Calculated properties

* oxygen vacancy with incorporated hydrogen near the interface between amorphous SiO2 and the amorphous InGaZnO4 beneath it, within non-crystalline InGaZnO4, 2.2 Å from interface no. 1: hybrid DFT (HSE06) (remark: one site in one model; the passivant doesn't stay bonded at the defect; its depth differs with its charge) net spin magnetic moment in charge state +3 0.00 μ_B, d(H–O), shortest bond of the H atom, q = +3 0.997 Å, intrinsic atomic orbital charge, H atom, q = +3 0.38 e
* an O vacancy with added H near the interface of amorphous Al2O3 on amorphous InGaZn4O7, 2.2 Å into the amorphous InGaZn4O7 from interface 1: hybrid DFT (HSE06) (remark: one site in one model; the passivant doesn't stay bonded at the defect) net spin magnetic moment in charge state +2 1 μ_B, d(H–O), shortest bond of the H atom, q = +2 0.978 Å, intrinsic atomic orbital charge, H atom, q = +2 0.35 e, largest atomic Hirshfeld spin population, on Zn, charge state +2 0.18 μ_B
* an N vacancy near the interface of pseudomorphic Al0.5Ga0.5N on GaN(0001), 1.0 Å into the Al0.5Ga0.5N from interface 1, the Ga face, (0001), of GaN against Al0.5Ga0.5N, at a site bonded to 1 Al + 3 Ga: hybrid DFT (HSE06) (remark: one site in one model) net spin magnetic moment in charge state +3 0.00 μ_B, shortest Ga-Ga distance across the vacancy in charge state +3 3.88 Å
* an adatom of Zr on free-standing monolayer 1T-ZrSe2: hybrid DFT (HSE06) (remark: such sites, shapes and spins missed their lab check) net spin polarization N_↑ − N_↓ in the +1 charge state 3 μ_B, net spin polarization N_↑ − N_↓ in the 0 charge state 2 μ_B, net spin polarization N_↑ − N_↓ in the -1 charge state 1 μ_B, net spin polarization N_↑ − N_↓ in the -2 charge state 0.0 μ_B
* interstitial H near the Si(001)/Si4O5N2 interface, 0.4 Å into Si from interface 2, 1 Si bonds at q = +1, 1 Si bonds at q = -1: hybrid DFT (HSE06) (remark: one site in one model) net spin magnetic moment in charge state -1 0.00 μ_B, d(H–Si), shortest bond of the H atom, q = -1 1.567 Å, intrinsic atomic orbital charge, H atom, q = -1 -0.19 e
* a Si vacancy near the interface of pseudomorphic Si0.5Ge0.5 on Si(001), 0.7 Å into the Si0.5Ge0.5 from interface 1, at a site bonded to 2 Ge + 2 Si: hybrid DFT (HSE06) (remark: one site in one model) net spin magnetic moment in charge state 0 0.00 μ_B, shortest Si-Si distance across the vacancy in charge state 0 2.82 Å
* interstitial sulfur atom inside an isolated MoS2 monolayer (2H polytype) with both in-plane lattice constants expanded by 4%: hybrid DFT (HSE06) (remark: the same atoms are lower as another defect; such sites, shapes and spins missed their lab check) net spin polarization N_↑ − N_↓ in the +1 charge state 1 μ_B, net spin polarization N_↑ − N_↓ in the 0 charge state 0.0 μ_B
* an O vacancy near the interface of SiO2 on the polar faces of GaN, 1.8 Å into the amorphous SiO2 from interface 2, the N face, (000-1), of GaN against SiO2, at a site bonded to 1 Ga + 1 Si: hybrid DFT (HSE06) (remark: one site in one model) net spin magnetic moment in charge state 0 0.00 μ_B, min. Si-Ga distance across vacancy (charge state 0) 2.48 Å
* oxygen vacancy with incorporated nitrogen near the interface between amorphous Al2O3 and the amorphous InGa3Zn2O8 beneath it, within non-crystalline Al2O3, 0.4 Å from interface no. 2: hybrid DFT (HSE06) (remark: one site in one model) net spin magnetic moment in charge state 0 1 μ_B, d(N–Al), shortest bond of the N atom, q = 0 1.851 Å, intrinsic atomic orbital charge, N atom, q = 0 -0.74 e, largest atomic Hirshfeld spin population, on N, charge state 0 0.67 μ_B
* SiO2 on strained Si0.75Ge0.25(110), lattice-matched in-plane to Si, Si dangling bond (backed by three Si, a centre of the Pb family) near the interface, at a depth of 0.8 Å in the Si0.75Ge0.25 from interface 2: hybrid DFT (HSE06) (remark: one site in one model) net spin magnetic moment in charge state +1 0.00 μ_B, Si–Si bond length, the shortest bond of the Si atom, in charge state +1 2.309 Å, intrinsic atomic orbital charge, Si atom, q = +1 0.14 e
* regular Si-Si bond near the interface of SiO2 on Si(001) under 1.5% biaxial compression, depth 1.6 Å in Si (interface 1), 1 O + 3 Si coordination: hybrid DFT (HSE06) (remark: one site in one model) net spin magnetic moment in charge state 0 0.00 μ_B, shortest Si-Si distance across the vacancy in charge state 0 2.33 Å
* Br substituting for Se in free-standing monolayer InSe: hybrid DFT (HSE06) (remark: a carrier spreads over the cell; such sites, shapes and spins missed their lab check) net spin polarization N_↑ − N_↓ in the 0 charge state 1 μ_B, d(Br–In) to the nearest neighbour at q = 0 2.83 Å, Bader charge on Br (q = 0) -0.58 e
* V_O defect in the interface region of a-Al2O3 on a-InGaZnO4, interface 1, depth 1.5 Å into a-InGaZnO4, CN(Ga) = 1, CN(In) = 2: hybrid DFT (HSE06) (remark: one site in one model; the carrier is trapped on other atoms nearby) net spin magnetic moment in charge state +1 1 μ_B, min. Ga-In distance across vacancy (charge state +1) 3.98 Å, largest atomic Hirshfeld spin population, on In, charge state +1 0.40 μ_B
* interstitial H near the interface of amorphous HfO2 on amorphous In3GaZn2O8, 6.3 Å into the amorphous In3GaZn2O8 from interface 1, bonded to 1 O at charge +1, bonded to 2 In at charge -1: hybrid DFT (HSE06) (remark: one site in one model) net spin magnetic moment in charge state +1 0.00 μ_B, d(H–O), shortest bond of the H atom, q = +1 1.046 Å, intrinsic atomic orbital charge, H atom, q = +1 0.36 e
* a C dangling bond (backed by three Si, a C adatom over a second-layer C) with N in place of the C near the interface of SiO2 on the polar faces of 4H-SiC, 0.4 Å into the amorphous SiO2 from interface 1, the Si face, (0001), of 4H-SiC against SiO2: hybrid DFT (HSE06) (remark: one site in one model) net spin magnetic moment in charge state -1 1 μ_B, d(N–Si), shortest bond of the N atom, q = -1 1.782 Å, intrinsic atomic orbital charge, N atom, q = -1 -1.05 e, largest atomic Hirshfeld spin population, on Si, charge state -1 0.55 μ_B
* Mn_Zr in free-standing monolayer 1T-ZrS2: hybrid DFT (HSE06) (remark: such sites, shapes and spins missed their lab check) net spin polarization N_↑ − N_↓ in the -2 charge state 5 μ_B, d(Mn–S) to the nearest neighbour at q = -2 2.63 Å, Bader charge on Mn (q = -2) 1.29 e
* Pb_Se in free-standing monolayer 2H-WSe2: hybrid DFT (HSE06) (remark: such sites, shapes and spins missed their lab check) net spin polarization N_↑ − N_↓ in the -1 charge state 1 μ_B, d(Pb–W) to the nearest neighbour at q = -1 2.99 Å, Bader charge on Pb (q = -1) 0.30 e, net spin polarization N_↑ − N_↓ in the -2 charge state 0.0 μ_B, d(Pb–W) to the nearest neighbour at q = -2 2.93 Å, Bader charge on Pb (q = -2) 0.15 e
* atomic H (one atom) on free-standing graphene with a single-ring hexavacancy lined by 6 N atoms in place of its rim carbons, as landed: RPBE-D3(0) on r2SCAN+rVV10 geometries (remark: the spin state depends on the k-mesh) total spin moment Ms 0.00 μ_B
* Mo substitution at W paired with a neighbouring H adatom, free-standing 2D 2H-WS2: hybrid DFT (HSE06) (remark: such sites, shapes and spins missed their lab check) net spin polarization N_↑ − N_↓ in the -1 charge state 0.0 μ_B, d(Mo–S) to the nearest neighbour at q = -1 2.35 Å, Bader charge on Mo (q = -1) 1.15 e, d(H–S) to the nearest neighbour at q = -1 1.41 Å, vertical distance of H above the outermost atomic plane, charge -1 1.09 Å, Bader charge on H (q = -1) -0.06 e
* oxygen vacancy with incorporated sulfur near the interface between amorphous HfO2 and the amorphous In2O3 beneath it, within non-crystalline HfO2, 2.0 Å from interface no. 1: hybrid DFT (HSE06) (remark: one site in one model) net spin magnetic moment in charge state 0 0.00 μ_B, d(S–Hf), shortest bond of the S atom, q = 0 2.477 Å, intrinsic atomic orbital charge, S atom, q = 0 -0.45 e
* O vacancy–N complex near the amorphous Al2O3/bixbyite In2O3(001) interface, at a depth of 7.3 Å from interface 1 in bixbyite In2O3: hybrid DFT (HSE06) (remark: one site in one model) net spin magnetic moment in charge state 0 1 μ_B, d(N–In), shortest bond of the N atom, q = 0 2.126 Å, intrinsic atomic orbital charge, N atom, q = 0 -0.69 e, largest atomic Hirshfeld spin population, on N, charge state 0 0.74 μ_B
* a Ge dangling bond (backed by two Si and one Ge) near the interface of SiO2 on relaxed Si0.25Ge0.75(001), 0.9 Å into the Si0.25Ge0.75 from interface 1: hybrid DFT (HSE06) (remark: one site in one model) net spin magnetic moment in charge state +1 0.00 μ_B, d(Ge–Si), shortest bond of the Ge atom, q = +1 2.396 Å, intrinsic atomic orbital charge, Ge atom, q = +1 0.15 e
* atomic Se (one atom) on free-standing graphene with a single-ring hexavacancy lined by 6 N atoms in place of its rim carbons, at its deepest site: RPBE-D3(0) on r2SCAN+rVV10 geometries (remark: the spin state depends on the k-mesh) total spin moment Ms 0.68 μ_B
* Co_Mo in free-standing monolayer 2H-MoSe2: hybrid DFT (HSE06) (remark: the spin is unsure; may be a broken-symmetry spin state; such sites, shapes and spins missed their lab check) net spin polarization N_↑ − N_↓ in the +1 charge state 0.0 μ_B, net spin polarization N_↑ − N_↓ in the 0 charge state 3 μ_B